surface-hydroxylated m-HfO2(-111) (2.3 OH_t and 2.3 OH_br per nm²), surface Hf atom (bonded to 7 O; 1.9 Å below the adsorbate-free surface's top heavy atom) beside reacted F2 (split into 2 × F (on Hf)), surface concentration Γ = 0.76 nm⁻² by HSE06 ΔSCF on r²SCAN+rVV10 geometries (remark: its lab check passed, but had no case like this; its calibration, in a metal, may not carry over; other products may be lower; less sure for a transition metal in a compound) -> core-level Hf 4f7/2 binding energy (from the vacuum level of the adsorbate-free surface, calibrated to one measured line) 21.60 eV